First-principles data

| crystal | case | method | remark | WF [eV] |
|---|---|---|---|---|
| GeBi2SeTe3 | sheet, two layers, turned 180°, Te over Bi | rev-vdW-DF2 | doubtful | 4.50 |
| C | sheet, two layers, parallel, C over C | r2SCAN+rVV10 | doubtful | 4.30 |